Simulation summary

At the PBEsol on HSE06 geometries level, N_O–Hf_Zr in monoclinic zirconium(IV) oxide (space group P2_1/c) (net charge 0, electron spin 1/2, host O site with 3 bonds to Zr averaging 2.09 Å, symmetry close to C1) (remark: this charge is never the stable one) shows a total net spin on hafnium atoms of 0.00 electrons, a total net spin on nitrogen atoms of 0.76 electrons, a total net spin on oxygen atoms of 0.24 electrons and a total net spin on zirconium atoms of 0.01 electrons.

At the PBEsol on HSE06 geometries level, the Y_Hf defect in ordered Hf0.5Zr0.5O2 (space group Pc) (polar orthorhombic phase, Hf and Zr on alternating (001) planes, +1 charge state, spin S = 1, ≈C1 symmetry) (remark: a lower, rearranged state exists; the defect's images may have set the spin's place) shows a total net spin on hafnium atoms of -0.03 electrons, a total net spin on oxygen atoms of 2.06 electrons, a total net spin on yttrium atoms of 0.00 electrons and a total net spin on zirconium atoms of -0.04 electrons.

At the r2SCAN on HSE06 geometries level, W on Hf's site next to a vacancy of O in monoclinic HfO2 (space group P21/c) (charge +2, spin 1, on the O site with 3 Hf at a mean 2.08 Å, about C1 symmetry) shows a total net spin on hafnium atoms of 0.16 electrons, a total net spin on oxygen atoms of 0.52 electrons and a total net spin on tungsten atoms of 1.33 electrons.